{"formula": "zinc-blende CuI", "case": "(100)-oriented surface", "xc": "r²SCAN", "remark": "may be polar", "surface energy γ [J/m^2]": 0.97}
{"formula": "Ta2IrSi", "sg": "P42/n", "case": "(110) surface", "xc": "r²SCAN", "surface energy γ [J/m^2]": 2.29}
{"formula": "Mn3Al", "sg": "P63/mmc", "case": "(20-21)-oriented surface", "xc": "r²SCAN", "surface energy γ [J/m^2]": 1.65}
{"formula": "GaTi2TaO8", "sg": "P2/m", "case": "(201)-oriented surface", "xc": "r²SCAN", "surface energy γ [J/m^2]": 0.96}
{"formula": "MgBe2(CN2)3", "sg": "P-3c1", "case": "(10-10) surface", "xc": "r²SCAN", "surface energy γ [J/m^2]": 0.25}
{"formula": "Fe3NbO6", "sg": "Cc", "case": "(010)-oriented surface", "xc": "r²SCAN", "surface energy γ [J/m^2]": 1.27}
{"formula": "FeSi-type AuBe", "case": "(100)-oriented surface", "xc": "r²SCAN", "surface energy γ [J/m^2]": 1.15}
{"formula": "Mo4NH2", "sg": "Pbam", "case": "(101)-oriented surface", "xc": "r²SCAN", "surface energy γ [J/m^2]": 2.27}
{"formula": "Tl2SnS2", "sg": "P-3m1", "case": "(10-13)-oriented surface", "xc": "GGA-PBEsol", "surface energy γ [J/m^2]": 0.20}
{"formula": "reidite (ZrSiO4)", "sg": "I41/a", "case": "(103) surface", "xc": "r²SCAN", "surface energy γ [J/m^2]": 1.43}
{"formula": "Ni2Pd16B3", "sg": "C2/m", "case": "(001) surface", "xc": "r²SCAN", "surface energy γ [J/m^2]": 1.38}
{"formula": "Mn9FeZnAl4B10", "sg": "Amm2", "case": "(011)-oriented surface", "xc": "r²SCAN", "surface energy γ [J/m^2]": 2.43}
{"formula": "Cs4CI3", "sg": "R-3m", "case": "(10-14) surface", "xc": "r²SCAN", "surface energy γ [J/m^2]": 0.14}
{"formula": "V3Co3GaGe2", "sg": "P-62m", "case": "(30-32)-oriented surface", "xc": "r²SCAN", "surface energy γ [J/m^2]": 1.92}
{"formula": "Fe4AlGeO8", "sg": "P213", "case": "(210)-oriented surface", "xc": "r²SCAN", "surface energy γ [J/m^2]": 1.40}
{"formula": "V2NiCuSi2", "sg": "Pmn21", "case": "(001)-oriented surface", "xc": "r²SCAN", "surface energy γ [J/m^2]": 2.28}
{"formula": "Mn2Fe5", "sg": "P-1", "case": "(10-1)-oriented surface", "xc": "r²SCAN", "surface energy γ [J/m^2]": 2.06}
{"formula": "Mn2CoGe", "sg": "I-4m2", "case": "(100) surface", "xc": "r²SCAN", "surface energy γ [J/m^2]": 1.79}
{"formula": "Fe5SiB2", "sg": "I4/mcm", "case": "(001)-oriented surface", "xc": "GGA-PBEsol", "surface energy γ [J/m^2]": 2.66}
{"formula": "ZrNb3Fe6Ga2", "sg": "P3m1", "case": "(01-13) surface", "xc": "r²SCAN", "surface energy γ [J/m^2]": 2.43}
{"formula": "TaMn3Pd12", "sg": "P4/mmm", "case": "(114)-oriented surface", "xc": "r²SCAN", "surface energy γ [J/m^2]": 1.64}
{"formula": "Hf2Zr2CN3", "sg": "R-3m", "case": "(01-18) surface", "xc": "r²SCAN", "surface energy γ [J/m^2]": 1.69}
{"formula": "TiV2Co9", "sg": "P-3m1", "case": "(10-10) surface", "xc": "r²SCAN", "surface energy γ [J/m^2]": 2.69}
{"formula": "Zr4V3CrAs4", "sg": "P21/m", "case": "(10-1)-oriented surface", "xc": "r²SCAN", "surface energy γ [J/m^2]": 1.85}
{"formula": "cyclododecasulfur (S)", "case": "(102)-oriented surface", "xc": "r2SCAN+rVV10", "surface energy γ [J/m^2]": 0.14}
{"formula": "Sm2CrNiSi4", "sg": "Pmmn", "case": "(012)-oriented surface", "xc": "r²SCAN", "surface energy γ [J/m^2]": 1.60}
{"formula": "Li5BO4", "sg": "Pmmn", "case": "(201)-oriented surface", "xc": "r²SCAN", "surface energy γ [J/m^2]": 0.76}
{"formula": "Sr2MgMn2P2O2", "sg": "I4/mmm", "case": "(103)-oriented surface", "xc": "r²SCAN", "surface energy γ [J/m^2]": 1.00}
{"formula": "FeCo3", "sg": "P4/mmm", "case": "(001)-oriented surface", "xc": "r²SCAN", "surface energy γ [J/m^2]": 2.75}
{"formula": "Zr3O", "sg": "R-3", "case": "(10-11)-oriented surface", "xc": "r²SCAN", "surface energy γ [J/m^2]": 2.00}
{"formula": "ordered CuI0.75Br0.25", "sg": "Cm", "case": "(20-1)-oriented surface", "xc": "r²SCAN", "surface energy γ [J/m^2]": 0.02}
{"formula": "ordered Sn0.5Ge0.5", "sg": "Pnnm", "case": "(100)-oriented surface", "xc": "r²SCAN", "surface energy γ [J/m^2]": 0.86}